* CdI2-type tin(IV) selenide, (0001)-plane biaxial strain: +2%: PBE+D3(BJ) elastic strain energy 6.432 meV per atom, mean biaxial stress (tension positive) 2.001 GPa
* rhombohedral Ta2CrC2 [R-3m], FM state: GGA-PBE net spin moment 0.3 μB/atom
* rhombohedral ordered Sc0.75Ga0.25N [R-3m]: GGA-PBEsol hole conductivity effective mass (directional harmonic mean) 0.670 mₑ
* orthorhombic NbW2MoS8 [Pmm2]: PBE+D3(BJ) volume 18 Å³ per atom